Calculated properties

Calculations on a neutral S interstitial in In5Te2SeS2 (C2/m) (30-atom cell, from the pure elements) with BEEF-vdW (remark: doubtful: it includes the strain energy of another functional's geometry) yield a formation energy of 1.19 eV.

With r2SCAN-L, we obtain for an Au_Ir center in Mg3Ir2Cu (C2/m, #12) (1 out of 8) (remark: doubtful: it includes the strain energy of another functional's geometry) a substitution energy of -0.15 eV.

Calculations on a neutral V_Pt center in Sc3RuPt2 (P4/mmm, #123) (24-atom supercell, elemental reference states) with MS-B86bl (remark: doubtful: it includes the strain energy of another functional's geometry) yield a formation energy of 2.75 eV.

Calculations on a Mg_W center in WV2O6 (P42/mnm, #136) (1 out of 4) with r2SCAN yield a lattice constant a of 4.592 Å, a lattice constant c of 8.845 Å, a mean distance from the doped site to its 6 nearest neighbours of 2.076 Å and a change in volume per atom of -1.474 %.

Calculations on the (010) Bi3InS6 surface (P21/m, #11) (thickness t = 4.0 Å) with PBEsol yield a theoretical smallest direct gap of 1.384 eV.

With rVV10, we obtain for I substituting for At in GeBrAt (P3m1) (1 in 9) a substitution energy of -0.44 eV.

With r2SCAN+rVV10, we obtain for the (11-20) Ni2AuSn2 surface (P3m1, #156) (thickness t = 8.5 Å) a surface energy of 1.29 J/m2.

Calculations on Ba3Pt7Sn2 (C2/m, #12) with r2SCAN yield a lattice constant a of 10.15 Å, a lattice constant b of 5.860 Å and a lattice constant c of 9.441 Å.

Calculations on the (101) TlAlPo2 surface (I4/mcm, #140) (thickness t = 10.7 Å) with r2SCAN yield a surface energy of 0.33 J/m2.

Calculations on Co2AlGe2 (C2/m) with PBEsol yield a volume of 13.2 Å³/atom.

With r2SCAN+SOC, we obtain for a neutral Pd-on-Pt antisite in Ba8Pt2Pd3 (C2/m) (26-atom cell) a density of states within about 0.4 eV of the Fermi level of 0.525 states/eV per atom.

Calculations on YZn2Ga2 (P4/nmm, #129) with PBEsol yield an elastic constant C33 of 133.5 GPa, an elastic constant C44 of 51.60 GPa, a Poisson's ratio (Hill average) of 0.292, a longitudinal speed of sound in a polycrystal of 4.598 km/s, a transverse speed of sound in a polycrystal of 2.491 km/s and an elastic Debye temperature of 318.6 K.